According to hybrid DFT (HSE06), MgCdSTe in Pmc2_1 has a theoretical band gap of 2.21 eV.
At the hybrid DFT (HSE06) level, the (010) surface of Pb2SnS3 in Pmmn (18.6 Å film) shows a theoretical band gap of 1.62 eV.
According to DFT-PBEsol, the (101) surface plane of MgIn2Se4 in I-42m (10.3 Å film) has a theoretical band gap of 1.14 eV.
At the HSE06@PBE level, the (11-20) surface plane of ordered Cd0.5Hg0.5S in R3m (8.3 Å film) shows a theoretical band gap of 1.97 eV.
According to v2-sregTM, ReOF2 in C2/m has a theoretical band gap of 0.00 eV.
At the DD-r2SCANH level, K2Ba2Hg2BiSb in P-4m2 shows a theoretical band gap of 1.26 eV.
According to r2SCAN+SOC, the (101) surface plane of Ti5Rh4Pt in P4/mmm (8.6 Å film) has a theoretical band gap of 0.00 eV.
At the DFT-PBEsol level, ScZrP2 in R-3m shows a theoretical band gap of 0.00 eV.
At the hybrid DFT (HSE06) level, the (100) surface of In3Ga2Te5 in I4/mmm (8.6 Å film) shows a theoretical band gap of 0.00 eV.
According to DFT (r2SCAN), the (010) surface plane of Y6PtZn5 in Cmmm (7.4 Å film) has a theoretical band gap of 0.00 eV.
At the HSE06+D3 level, a freestanding sheet of HfS2Cl2 in C2/m (1 layer) shows a theoretical band gap of 2.84 eV.
According to SOGGA, Fe9Se4S4 in I4/mmm (remark: doubtful) has a theoretical band gap of 0.00 eV.
At the r2SCAN+SOC level, the (11-20) surface plane of SrCuP in P-6m2 (14.1 Å film) shows a theoretical band gap of 0.00 eV.
According to BEEF-vdW, a freestanding sheet of As2O3 in C2 (4 layers) has a theoretical band gap of 3.76 eV. Measurements on bulk As2O3 (monoclinic, P21/c) find a band gap of 4.0 eV.
At the PBE0 level, BeCd3Te4 in I-42m shows a theoretical band gap of 2.60 eV.
At the WC level, the (110) surface plane of Mg3RhAg2 in P4/mmm (11.2 Å film) shows a theoretical band gap of 0.00 eV.
According to hybrid DFT (HSE06), Ag4Cu in C2/m has a theoretical band gap of 0.00 eV.
At the hybrid DFT (HSE06) level, the (100) surface plane of GaBiO4 in Cmmm (9.9 Å film) shows a theoretical band gap of 0.16 eV.
According to hybrid DFT (HSE06), Cu2ZnGeS4 in Fmm2 has a theoretical band gap of 1.79 eV. In the lab, Cu2ZnGeS4 (wurtz-stannite, Pmn21) shows a band gap of 2.25 eV (direct).
According to hybrid DFT (HSE06), FeIr2Ni in I-4m2 has a theoretical band gap of 0.00 eV.
At the ωB97X level, Li4Y3LuPt4Ge4 in P-43m shows a theoretical band gap of 4.53 eV.
At the DFT-PBEsol level, a (100) film of Y2IrSi2 (about 13 Å thick (on the ordered crystal's own axes), with Lu for the outermost Y) shows a theoretical band gap of 0.00 eV.
At the hybrid DFT (HSE06) level, Hf2PdGe2 in P4/mbm shows a theoretical band gap of 0.00 eV.
According to hybrid DFT (HSE06), the (11-20) surface plane of ordered Sr0.5Ca0.5Si2 in P-3m1 (5.9 Å film) has a theoretical band gap of 0.00 eV.